First-principles data

VSnSSe3 in Pm, sheet, 2 layers / r²SCAN+D3(BJ) / average nearest-neighbour interatomic distance: 2.498 Å / separation of the outermost nuclei along the surface normal: 9.026 Å / mean layer spacing: 5.975 Å
Zr3Ta2C5 in C2/m, Hf atom occupying a Ta lattice site (Hf_{Ta}), 1/6 substitution / optB88-vdW (remark: doubtful: it includes the strain energy of another functional's geometry) / substitution energy E_sub: -0.74 eV
Zr3C2 in R-3m / r2SCAN meta-GGA / V/N: 15.7 Å3/atom
Ge6C in C2/m, Sb atom occupying a Ge lattice site (Sb_{Ge}) (site 5 of 6), 1/24 substitution / optB88-vdW (remark: doubtful: it includes the strain energy of another functional's geometry) / substitution energy E_sub: 0.81 eV
Sn2TiPtS4Te4 in Cm / r2SCAN meta-GGA / Pt–neighbour distance averaged over the 6 closest atoms: 2.583 Å / Ti–neighbour distance averaged over the 6 closest atoms: 2.641 Å
quaternary Heusler TiFeCoSn(110) surface, t_film = 6.3 Å / DFT-LDA (remark: doubtful) / vacuum work function: 4.84 eV
In3AsS3 in Cm, (010) surface, 10.1 Å film / HSE06 hybrid DFT / valence band maximum below the vacuum level: 6.27 eV
HfSn2PtS8 in C2/m, In atom occupying a Sn lattice site (In_{Sn}), 1/4 substitution / DFT (PBEsol) / calculated largest spacing between adjacent energy levels near the Fermi level: 0.523 eV / calculated HOMO-LUMO energy gap ΔE_HL: 0.000 eV
ZrTiSi4(110) surface in Pmma, t_film = 7.6 Å / r2SCAN meta-GGA / vacuum work function: 4.18 eV
LiLuS2 in I41/amd, (001) surface, 8.1 Å film / HISS+SOC / calculated lowest direct bandgap: 3.590 eV
Mn2CoS6 in C2/m / HSE06 hybrid DFT (remark: doubtful: it includes the strain energy of another functional's geometry) / enthalpy of formation: -0.45 eV atom⁻¹
CaHfPd6 in P4/mmm / r2SCAN meta-GGA / lattice constant a: 4.044 Å / unit cell dimension c: 8.046 Å
Mg2Cd8S6TeSe3 in Pm / PBEsol+D3(BJ) (remark: doubtful: it includes the strain energy of another functional's geometry) / enthalpy of formation: -0.66 eV atom⁻¹
HfTi2Se(010) surface in Cmcm, t_film = 14.6 Å / r²SCAN+SOC / calculated band gap: 0.00 eV
La4Y4Sc(101) surface in I4/mmm, t_film = 9.1 Å / DFT (PBEsol) / vacuum work function: 3.04 eV
GeSiC3 in Imm2 / r2SCAN meta-GGA / V/N: 10.0 Å3/atom
Li2MgZrSe4 in P2/m / DFT (PBEsol) / V/N: 20.0 Å3/atom
Zr4Rh4InGa3 in Imm2 / DFT (PBEsol) / V/N: 16.9 Å3/atom
Mg3HfTiMnN6 in C2 / SevenNet-l3i5 (machine-learned potential) / bulk modulus K: 183 GPa
Ca2Pd3 in P4/mbm / MACE-MPA-0 (machine-learned potential) / lowest ω_opt(Γ) (< 0 if imaginary): 44.03 cm-1
SrAg2Zn in R3m, (11-20) surface, 6.8 Å film / r²SCAN+rVV10 (remark: doubtful: the cells may differ in a second way, such as a distortion that only some of them made, so their differences needn't come from the stated change) / E_surf: 0.89 J/m2
RbMnCl2Br in I4/mcm, neutral Mn vacancy, 40-atom cell / PBEsol+DMFT / largest persistent d-electron local moment in the paramagnet: 4.852 Bohr magnetons / max. instantaneous d moment: 4.867 Bohr magnetons
BaAuO2 in R-3m / DFT (PBEsol) / V/N: 22.6 Å3/atom
Ir3Rh in P6_3/mmc / PBEsol+DMFT / largest persistent d-electron local moment in the paramagnet: 0.100 Bohr magnetons / max. instantaneous d moment: 1.294 Bohr magnetons / ratio of the quasiparticle effective mass to the band mass: 1.040
GdNiAl in P-62m / r2SCAN meta-GGA / calculated band gap: 0.00 eV
hexagonal GST147 in P-3m1, Mg atom occupying a Sb lattice site (Mg_{Sb}) (site 1 of 2), 1/16 substitution / r²SCAN+rVV10 / substitution energy E_sub: -1.55 eV
La2Rh2Pd in P4/mbm / r²SCAN-L / calculated band gap: 0.00 eV
BaAl2Ge2(100) surface in I4/mmm, t_film = 8.5 Å / DFT-LDA (remark: doubtful: it includes the strain energy of another functional's geometry) / E_surf: 0.88 J/m2
CuNiO2 in C2/m, (100) surface, 4.8 Å film / r²SCAN+rVV10 (remark: doubtful) / net magnetization: 0.25 μB per atom
Ti2CoZn in P4/mmm / r2SCAN meta-GGA / calculated band gap: 0.00 eV
Ru4SbAs3S4 in P1 / DFT (PBEsol) / enthalpy of formation: -0.52 eV atom⁻¹
Pb2CdS3(100) surface in Imm2, t_film = 4.2 Å / rev-vdW-DF2 / CBM depth below vacuum: 3.60 eV